{"compound": "Ta2NbWCo8", "space_group": "P3m1, trigonal", "system": "neutral C in an interstitial position (C_i), pure-element reservoirs, 36-atom supercell", "method": "MACE-MPA-0 (machine-learned potential)", "defect formation energy [eV]": 1.0}
{"compound": "Ca2Pt3Cu", "space_group": "R-3m", "system": "neutral Ca-on-Pt antisite, 24-atom cell, from the pure elements", "method": "PET-OMat-S (machine-learned potential)", "defect formation energy [eV]": 2.4}
{"compound": "KBO2", "space_group": "R-3c, rhombohedral", "system": "neutral O vacancy (V_O) (6-fold site), pure-element reservoirs, 48-atom supercell", "method": "HSE", "defect formation energy [eV]": 6.4}
{"compound": "In2Al5P2As5", "space_group": "Cm, monoclinic", "system": "neutral P antisite on the As site (P_As) (site 3 of 5), pure-element reservoirs, 42-atom supercell", "method": "SevenNet-0 (machine-learned potential)", "defect formation energy [eV]": -0.2}